1. SrVO3 (I4/mcm): r2SCAN+U first moment of the normalized phonon density of states 320 cm-1, Debye temp. (from avg. phonon frequency) 615 K, widest gap in the phonon density of states 0 cm-1, zero-point energy (ZPE) 59.6 meV per atom, constant-volume specific heat capacity at 298 K 0.536 J/g·K
2. orthorhombic BaGd2Te4 (Pnma): r2SCAN+rVV10 average frequency weighted by the Ba partial VDOS 78 cm-1, average frequency weighted by the Gd partial VDOS 95 cm-1, average frequency weighted by the Te partial VDOS 95 cm-1
3. LaScF6 (Fm-3m): r²SCAN average frequency weighted by the La partial VDOS 142 cm-1, average frequency weighted by the Sc partial VDOS 320 cm-1, average frequency weighted by the F partial VDOS 229 cm-1
4. tetragonal Sr2As (I4/mmm): r2SCAN+rVV10 first moment of the normalized phonon density of states 101 cm-1, Debye temp. (from avg. phonon frequency) 194 K, widest gap in the phonon density of states 0 cm-1, zero-point energy (ZPE) 18.8 meV per atom, constant-volume specific heat capacity at 298 K 0.293 J/g·K
5. monoclinic BaIn2P2 (P2_1/m): r2SCAN+rVV10 average frequency weighted by the Ba partial VDOS 81 cm-1, average frequency weighted by the In partial VDOS 115 cm-1, average frequency weighted by the P partial VDOS 243 cm-1
6. monoclinic RbNa7Co2O6 (C2/m): r2SCAN+U average frequency weighted by the Rb partial VDOS 65 cm-1, average frequency weighted by the Na partial VDOS 208 cm-1, average frequency weighted by the Co partial VDOS 202 cm-1, average frequency weighted by the O partial VDOS 347 cm-1
7. hexagonal BaGa(BO3)F2 (P6_3/m): r²SCAN average frequency weighted by the Ba partial VDOS 94 cm-1, average frequency weighted by the Ga partial VDOS 252 cm-1, average frequency weighted by the B partial VDOS 910 cm-1, average frequency weighted by the O partial VDOS 526 cm-1, average frequency weighted by the F partial VDOS 259 cm-1
8. monoclinic Y2FeAlO6 (P2_1/c): r2SCAN+U average frequency weighted by the Y partial VDOS 185 cm-1, average frequency weighted by the Fe partial VDOS 265 cm-1, average frequency weighted by the Al partial VDOS 413 cm-1, average frequency weighted by the O partial VDOS 441 cm-1